DFT results

At the strained cells' levels (r2SCAN, without spin-orbit coupling) level, gamma-MoBi2O6 (temperature: 900, bands: hse06, carriers: electrons, doping: 19) shows an electron deformation potential of 2.3 eV.

At the strained cells' levels (r2SCAN, without spin-orbit coupling) level, ordered CdSb0.5As0.5 in Pca21 (temperature: 600, bands: hse06, carriers: electrons, doping: 19) shows an electron deformation potential of 3.0 eV.

At the strained cells' levels (r2SCAN, without spin-orbit coupling) level, AgNa2Sb in Cmcm (temperature: 600, bands: hse06, carriers: electrons, doping: 19) shows an electron deformation potential of 1.7 eV.

According to strained cells' levels (r2SCAN, without spin-orbit coupling), LaNa6Sb3 in Immm has an electron deformation potential of 0.9 eV.

According to strained cells' levels (r2SCAN, without spin-orbit coupling), TlScSe2 in P63/mmc (temperature: 300, bands: hse06, carriers: electrons, doping: 19) has an electron deformation potential of 1.8 eV.

At the strained cells' levels (r2SCAN, without spin-orbit coupling) level, Zn2GeSe4 in I-42m (temperature: 900, bands: hse06, carriers: electrons, doping: 19) shows an electron deformation potential of 2.6 eV.

At the strained cells' levels (r2SCAN, without spin-orbit coupling) level, ordered W0.5Mo0.5O3 in R3 (temperature: 900, bands: hse06, carriers: electrons, doping: 19) shows an electron deformation potential of 1.2 eV.

According to strained cells' levels (r2SCAN, without spin-orbit coupling), Ga2GeTe2 in R3m (temperature: 600, bands: hse06, carriers: electrons, doping: 19) has an electron deformation potential of 2.6 eV.

At the strained cells' levels (r2SCAN, without spin-orbit coupling) level, HgTe6 in C2 shows an electron deformation potential of 2.2 eV.

According to strained cells' levels (r2SCAN, without spin-orbit coupling), Sn2InAuZn2Te8 in P-4 (temperature: 600, bands: hse06, carriers: electrons, doping: 19) has an electron deformation potential of 1.3 eV.

According to strained cells' levels (r2SCAN, without spin-orbit coupling), AgTe7 in C2 (temperature: 600, bands: hse06, carriers: electrons, doping: 19) has an electron deformation potential of 2.0 eV.

At the strained cells' levels (r2SCAN, without spin-orbit coupling) level, Tl4Si2Te5Se in P21 (temperature: 600, bands: hse06, carriers: electrons, doping: 19) shows an electron deformation potential of 0.4 eV.

At the strained cells' levels (r2SCAN, without spin-orbit coupling) level, AlTlO3 in P63/mmc (temperature: 300, bands: hse06, carriers: electrons, doping: 19) shows an electron deformation potential of 5.6 eV.

At the strained cells' levels (r2SCAN, without spin-orbit coupling) level, TaAg3Te4 in P-43m (temperature: 900, bands: hse06, carriers: electrons, doping: 19) shows an electron deformation potential of 2.2 eV.

According to strained cells' levels (r2SCAN, without spin-orbit coupling), ZnCuLaP2 in P3m1 (temperature: 900, bands: hse06, carriers: electrons, doping: 19) has an electron deformation potential of 2.2 eV.

At the strained cells' levels (r2SCAN, without spin-orbit coupling) level, chalcopyrite InAgTe2 (temperature: 600, bands: hse06, carriers: electrons, doping: 19) shows an electron deformation potential of 5.3 eV.